DFT results

1. trigonal LaW3O9 in P-3m1: r²SCAN, from the Fermi surface mean plasma frequency 4.40 eV
2. K2CuNbSe4 in Fddd: r²SCAN electronic permittivity 5.07
3. tetragonal ScTiNbO6 in P42nm: r²SCAN formation energy -3.31 eV per atom
4. Tl2HgBr4 in P4/mmm: r²SCAN+rVV10 static dielectric constant 31.5